First-principles data

According to r2SCAN, the (100) AlFe surface in Pm3̄m, no. 221 (17.0 Å slab, cut between atomic planes 1.42 Å apart, with Fe outermost on one side and Al on the other, reconstructed in a cell of 2.84 × 5.68 Å, on the side cut with Al outermost, for the outermost Al atom) (remark: a lower, probably false magnetic state was set aside) has a net Bader charge of 1.52 e and a d_min(Al-Fe) of 2.345 angstrom.
According to transition-state theory on r²SCAN+rVV10, bis(ethylcyclopentadienyl)ruthenium adsorbed on a full inhibitor layer of aniline (bound by aniline + OH* → C6H6N* + H2O; 3.9 per nm²) on a-Ta₂O₅ (4.7 OH/nm²) (surface cell area 1.27 nm²) (remark: not checked against measurements; one patch of a glass that a learned potential made; the slab has a lower form; with estimated vibrations) has an Arrhenius activation energy for molecular desorption (250 °C) of 0.60 eV, a log10 of the prefactor of molecular desorption in s⁻¹ at 250 °C of 18.2, a log10 of the molecular desorption rate constant in s⁻¹ at 150 °C of 11.1 and a log10 of the molecular desorption rate constant in s⁻¹ at 250 °C of 12.5.